Computed values

With HSE06 on r2SCAN geometries, we obtain for AlSb (F-43m) with Te on 6.25% of the Sb sites (1.1×10²¹ cm⁻³) (periodic array of neutral dopants, at the undoped r2SCAN+rVV10 lattice, no spin-orbit coupling) (remark: not checked against measurements) a free-electron density normalized to the dopant density (n/N_dop) of 1 and a computed intrinsic band gap of the host material of 1.738 eV.
Calculations on the bound S–vacancy pair, with the vacancy on the Ni site, in Ni2Al3 (P-3m1) (sulfur with 7 Al in its first coordination shell) with DFT-r2SCAN yield a minimum S-Al distance of 2.16 Å and a S–vacancy distance (vacancy on the nearest ideal Ni site) of 0.60 Å.
With transition-state theory on r2SCAN+rVV10, we obtain for the reaction Si-O + HCl → Si-Cl + H-O of one molecule with one Si-O bond in compacted SiO2 glass (one bond chosen as representative, 1.63 Å long, coordination 4 O at the attacked Si and 2 Si at the leaving O, angle at that O 124°) (remark: not checked against measurements; the glass is a bond-switching model; may be several orders of magnitude too high; the attacked bond doesn't fully break; no tunnelling or back reaction) a log10 of the first-order rate constant in s⁻¹ at 25 °C for a molecule adjacent to the bond of -2.6 and a common logarithm of the rate per bond in s⁻¹ at sorption equilibrium with 1 bar of gas at 25 °C of -34.0.
With rev-vdW-DF2, we obtain for HI adsorbed on Ru(0001) precovered with p-cymene at 0.6 molecules per nm² (1.59 nm² cell, cymene: p-cymene) (remark: this method missed its lab check on clean surfaces; an adsorbed state may be short-lived) an E_ads (negative if bound) of -0.83 eV.
Calculations on vacant Ga site near the interface of pseudomorphic Al0.5Ga0.5N on GaN(0001) (in GaN, 6.2 Å from interface 1 (GaN (0001), Ga face, against Al0.5Ga0.5N), 4 N neighbours) with DFT-r2SCAN (remark: one site in one model; the defect moves or rebonds away from this site; the same calculation in HSE06 missed its lab check) yield a trap energy E_T − E_V for the +3/0 transition, with respect to the GaN valence band of 0.11 eV.
Calculations on a Ga dangling bond (backed by three N) with Si in place of the Ga near the interface of HfO2 on GaN(0001) (depth 0.7 Å in the GaN, Ga-polar (0001) face against HfO2, interface 1) with HISS (remark: one site in one model; shallow levels aren't counted) yield a stable defect charge at E_F − E_V = 0, with E_V that of GaN of 2 e and an equilibrium charge state with E_F at the conduction band edge of GaN of 0.00 e.
With DFT-r2SCAN, we obtain for an O atom (bonded to 4 In; 2.74 Å from the defect) at an O vacancy holding two H (charge +2; as one H on metal and a hydroxyl; the missing O was bonded to 2 In and 1 Zn; nearest metals Zn at 1.8 Å, In at 2.2 Å, In at 2.5 Å, In at 3.4 Å and In at 3.4 Å) in non-crystalline In-Zn oxide of metal composition In:Zn = 5:1 (remark: such values missed their lab check; a learned potential made the glass) a ¹⁷O quadrupolar coupling constant C_Q of 3.50 MHz and an EFG asymmetry parameter η of 0.72.
Calculations on a surface Ti atom (bonded to 5 O, and to Cl of the adsorbate; 1.6 Å below the adsorbate-free surface's top heavy atom; one of 2 alike) beside intact adsorbed TiCl4 on hydroxylated anatase TiO2(001), with 4.7 terminal OH per nm² (coverage 0.78 per nm²) with HSE06 ΔSCF on r2SCAN+rVV10 geometries (remark: its lab check passed, but had no case like this; the real surface's full reconstruction is left out; a bond of the surface opens; less sure for a transition metal in a compound) yield a Ti 2p3/2 relative binding energy (substrate line set to zero) of -0.22 eV.
With CCSD(T)//ωB97X-D3(BJ), we obtain for the gas-phase ion-pair formation e⁻ + Sn(OMe)4 → Sn(OMe)3⁻ + OCH3⁺ (rearranged) + e⁻ (remark: not checked against measurements) a minimum energy thermochemically required for the reaction at 0 K of 7.27 eV.
With rev-vdW-DF2//r2SCAN+rVV10, we obtain for the reaction Ga(OH)* + 2 F* → Ga vacancy + GaF2(OH)(g) at a top Ga atom (originally bonded to 5 F) on fivefold-coordinated site on GaF3(01-12) (2.01 nm² surface cell) (remark: not checked against measurements) an energy change on desorption of the etch product of 4.21 eV.
Calculations on an O atom (bonded to 2 In and 1 Ga; 2.75 Å from the defect) at an O vacancy holding one H (charge -1; as H on metal; the missing O was bonded to 1 In and 2 Ga; nearest metals In at 1.7 Å, Ga at 1.9 Å, Ga at 1.9 Å, Ga at 3.2 Å and Ga at 3.6 Å) in amorphous 1:4:1 indium-gallium-zinc oxide with DFT-r2SCAN (remark: such values missed their lab check; a learned potential made the glass; metals trap two of the electrons, and in HSE06 such forms are almost never as stable as charge +1) yield a ¹⁷O quadrupolar coupling constant C_Q of 6.15 MHz and an EFG asymmetry parameter η of 0.33.
Calculations on Bi on Ge's site next to S on Ge's site in diamond-cubic Ge (Fd-3m) (at the measured lattice, charge +1) with DFT-r2SCAN yield a q_Bader(Ge) averaged over 3 atoms 2.7 Å from the defect center of 0.24 e, a q_Bader(Ge) averaged over 3 atoms 3.9 Å from the defect center of -0.04 e, a q_Bader(Ge) averaged over 5 atoms 4.0 Å from the defect center of 0.00 e, a q_Bader(Ge) averaged over 3 atoms 4.4 Å from the defect center of 0.03 e and a q_Bader(Ge) averaged over 3 atoms 5.0 Å from the defect center of 0.01 e.
With r2SCAN+rVV10, we obtain for wurtzite ZnO with Ca on 8.33% of the cation sites ((0001) film at +2% biaxial strain, one quasi-random Zn44Ca4O48 cell, uniform polarization reversal through the layered hexagonal structure) (remark: this method missed its lab check; real films switch at far lower fields) an intrinsic coercive field from the maximum slope of the switching path, forward of 17.2 MV/cm and a backward-switching intrinsic E_c, from the steepest gradient of the energy–polarization path of 17.2 MV/cm.
With DFT-r2SCAN, we obtain for the bound O–vacancy pair, with the vacancy on the N site, in Nb4N3 (I4/mmm) (minimum-energy V_N site, O neighbors: 6 Nb) a QTAIM atomic charge q(O) of -1.44 e and an O Bader volume of 9.8 Å3.
Calculations on interstitial germanium (Ge_i) diffusion in Ta5N6 (P63/mcm) with RPBE on r2SCAN geometries (remark: not checked against measurements; a lower path may be missing; may be a little too low, as the path may rely on the cell's periodic images) yield an activation energy for migration within the (001) plane of 2.96 eV, an upper limit on the migration energy for diffusion in all three dimensions of 6.33 eV and a solution energy at the highest saddle point, relative to bulk Ge of 7.73 eV.
With DFT-r2SCAN, we obtain for an O vacancy holding one H in amorphous In-Ga-Sn oxide (In:Ga:Sn = 1:1:1) (charge 0, with H bonded to Ga at 1.67 Å, Sn at 2.02 Å, In at 2.40 Å, and 2.45 Å from the nearest O) (remark: a learned potential made the glass) a QTAIM charge of H of -0.50 e.